Relaxed structures from a DFT study of the aqueous cleavage of the Ga-O bond of GaCl2(H2O)-OGa(OH)2(H2O) (a cluster model of Ga2O3) by water; 3 further explicit waters, hydrolysis

They can include metastable forms and fragments. Learned potentials proposed many of the starting structures.

The reactants' complex (2 Cl, 2 Ga, 14 H and 9 O atoms, singlet), relaxed in B3LYP-D4 in a continuum of water:
27
pbc="F F F"
O -0.824 -1.673 -1.719
Ga 0.265 -0.253 -1.25
O 0.687 0.902 -2.633
O 1.808 -0.82 -0.403
O -0.631 0.753 0.111
Ga -1.77 0.14 1.461
O 0.555 3.02 0.546
Cl -1.68 1.481 3.192
Cl -3.786 -0.18 0.663
O -1.087 -1.553 2.014
O 1.47 -1.495 2.132
O -1.452 -3.344 0.226
O 1.959 3.091 -1.754
H -1.586 -1.395 -2.251
H -0.084 1.119 -3.179
H -1.264 -2.758 -0.566
H 2.319 -1.453 -0.928
H 1.174 2.961 1.29
H 1.123 3.133 -0.264
H -1.278 -2.309 1.343
H -0.065 -1.531 2.13
H 1.807 -0.773 2.683
H 1.667 -1.231 1.184
H 1.49 2.305 -2.153
H -2.379 -3.616 0.139
H -0.175 1.638 0.313
H 1.739 3.841 -2.328

The products' complex (2 Cl, 2 Ga, 14 H and 9 O atoms, singlet), relaxed in B3LYP-D4 in a continuum of water:
27
pbc="F F F"
O -0.051 0.836 -1.278
Ga 1.406 -0.155 -0.515
O 1.598 -1.746 -1.407
O 0.78 -0.646 1.226
O 2.878 0.905 -0.388
Ga 0.087 3.034 1.782
O -0.864 2.728 0.218
Cl -0.892 4.576 3.043
Cl 2.169 3.713 1.316
O -0.778 -2.953 -1.441
O 0.104 1.378 2.617
O -2.09 -0.64 -1.977
O -1.158 -2.389 1.186
H -0.853 0.285 -1.562
H 2.03 -1.639 -2.268
H 0.508 0.158 1.81
H 0.025 -1.323 1.244
H -0.797 -3.815 -1.882
H -1.014 3.538 -0.294
H 0.155 -2.603 -1.514
H -0.387 1.613 -0.692
H 0.563 1.391 3.471
H 2.689 1.732 0.087
H -1.72 -1.554 -1.889
H -2.315 -0.539 -2.915
H -0.985 -3.148 1.764
H -1.089 -2.738 0.261
